Simulation summary

Compound & Space group & Case & Method & Remark & Result \\
\hline
tetragonal moly disilicide (MoSi2) & I4/mmm & vacancy-assisted Li migration, substitutional on the Si site, paired with V_Si & optB86b-vdW on r2SCAN geometries & not checked against measurements; activation energies built on it missed their lab check & activation energy for migration within the (001) plane 0.34 eV; upper bound on the migration barrier for three-dimensional diffusion 1.80 eV; highest saddle-point energy for solute jumps, relative to the most stable solute–vacancy pair 0.09 eV \\
diffusion of the interstitial H in bulk rock-salt TiN & - & - & GGA-PBEsol & not checked against measurements & E_mig 0.29 eV \\
V adatom on VSi2(10-10) (C40 structure, Si-terminated) & - & outermost atoms shifted to the lowest-energy configuration found without enlarging the as-cut cell & GGA-PBEsol & the same calculation in r2SCAN missed its lab check on pure metals' adatoms; its lowest form is Si vacancy plus Si adatom plus V adatom; a lower path may exist; uses lower magnetic states in which it wasn't relaxed; this form of the face wouldn't be stable in equilibrium; the path runs obliquely to this direction & migration energy Em for motion along [010] 1.86 eV; activation energy for diffusion along [010] (formation + migration), stoichiometric crystal at 300 °C 2.58 eV; saddle-point energy Esp for jumps parallel to [010], measured from the unreconstructed defect 1.58 eV; Em (⊥ [010]) 1.86 eV; total activation energy of diffusion (E_form + E_mig), direction perpendicular to [010], stoichiometric crystal at 300 °C 2.58 eV; saddle-point energy for hopping across [010], referenced to the unreconstructed defect 1.58 eV \\
the Li vacancy on Al/Li-terminated L12 Al3Li(110) & - & top atoms shifted to the lowest form found in the cut's own cell & r²SCAN & this method missed its lab check on pure metals' adatoms; this form of the face wouldn't be stable in equilibrium & migration energy Em for motion along [001] 0.32 eV; activation energy for diffusion along [001] (formation + migration), stoichiometric crystal at 300 °C 0.90 eV \\
bixbyite indium sesquioxide & Ia-3 & diffusion of interstitial Mn, path: the lowest for long-range travel, charge +3 & GGA-PBEsol & depends on the cell's size; not checked against measurements & E_mig 0.63 eV \\
tetragonal N3 Ta4 & I4/mmm & Ta vacancy (Va_Ta) diffusion, ordered compound, not a random alloy, self-diffusivity & r²SCAN & not checked against measurements; activation energies built on it missed their lab check & activation energy for migration within the (001) plane 3.67 eV; upper bound on the migration barrier for three-dimensional diffusion 4.95 eV \\
HfZrO4 & Pc & Au migration by the interstitial mechanism, an ordered alloy, path: the lowest for long-range travel along one line, charge +3 & r²SCAN & depends on the cell's size; not checked against measurements & E_mig 1.87 eV \\
tetragonal Al3 Hf1 & I4/mmm & aluminum-on-hafnium-site plus hafnium monovacancy pair, D0₂₂ phase & r²SCAN & this method missed its lab check on diffusion in compounds; its lowest form is 2 × Hf vacancy plus Al interstitial & migration barrier in the basal plane 3.12 eV; activation enthalpy of diffusion perpendicular to c, ΔHf + ΔHm, at stoichiometry and 300 °C 7.31 eV; basal-plane migration barrier relative to the lowest metastable state on the path 2.80 eV; migration barrier along c 4.78 eV; activation enthalpy for diffusion parallel to c, ΔHf + ΔHm, at stoichiometry and 300 °C 8.97 eV; migration energy along c, referenced to the lowest-energy metastable state on the migration path 4.46 eV \\
hexagonal tantalum mononitride (TaN) & P-6m2 & diffusion of interstitial Co & HSE06 on r2SCAN geometries & not checked against measurements; a hybrid on so coarse a k-mesh is unreliable in a metal & activation energy for migration in three dimensions 4.57 eV \\
diffusion of the interstitial O along the Σ5 (310)[001] symmetric tilt grain boundary in CsCl-type RuAl & - & - & GGA-PBEsol & not checked against measurements & ΔEm ([001]) 0.65 eV; ΔEm ([1-30]) 2.59 eV; minimum migration barrier over directions, relative to the bulk value -0.73 eV; migration barrier in the easiest direction minus the bulk's, plus the segregation energy -2.48 eV \\
Si adatom on HfSi(110) (FeB-type, Hf/Si-terminated) & - & bulk-terminated surface & r²SCAN & this method missed its lab check on pure metals' adatoms; another, rearranged cut of this plane is lower; this ideal face wouldn't be stable in equilibrium & migration energy Em for motion along [001] 1.43 eV; Em (⊥ [001]) 1.66 eV \\
cubic Al1 Pd1 & P2_13 & native Pd interstitial & RPBE & the same calculation in r2SCAN missed its lab check on diffusion in compounds & E_mig 0.62 eV; activation energy for diffusion (formation + migration), stoichiometric crystal at 300 °C 3.72 eV \\
La adatom on the Si-terminated (101) surface of ThSi2-type LaSi2 & - & bulk-terminated surface & RPBE & the same calculation in r2SCAN missed its lab check on pure metals' adatoms; its lowest form is Si vacancy plus Si adatom plus La adatom; a lower path may exist; a lower form of the defect may exist; another, rearranged cut of this plane is lower; this ideal face wouldn't be stable in equilibrium & migration energy Em for motion along [010] 1.77 eV; diffusion barrier along [010] measured from the lowest-energy metastable state on the pathway 1.03 eV; saddle-point energy Esp for jumps parallel to [010], measured from the unreconstructed defect 0.96 eV; Em (⊥ [010]) 2.33 eV; energy barrier for migration transverse to [010] from the lowest metastable minimum on the path 1.51 eV; saddle-point energy for hopping across [010], referenced to the unreconstructed defect 1.53 eV \\
tetragonal dititanium nitride (Ti2N) & P4_2/mnm & diffusion of interstitial Ni & RPBE on r2SCAN geometries & not checked against measurements & migration barrier Em (∥ [001]) 0.49 eV; activation energy for migration in three dimensions 2.63 eV; solution energy at the highest saddle point, relative to bulk Ni 2.97 eV \\
Ti adatom on TiSi(110) (FeB-type, Si/Ti-terminated) & - & bulk-terminated surface & GGA-PBEsol & the same calculation in r2SCAN missed its lab check on pure metals' adatoms; uses lower magnetic states in which it wasn't relaxed; another, rearranged cut of this plane is lower; this ideal face wouldn't be stable in equilibrium & migration energy Em for motion along [001] 1.52 eV; activation energy for diffusion along [001] (formation + migration), stoichiometric crystal at 300 °C 2.42 eV \\
cubic hafnium mononitride (HfN) & Fm-3m & vacancy-assisted Al migration, substitutional on the N site, paired with V_N & RPBE on r2SCAN geometries & not checked against measurements; activation energies built on it missed their lab check & activation energy for migration in three dimensions 2.66 eV; highest saddle-point energy for solute jumps, relative to the most stable solute–vacancy pair 2.66 eV \\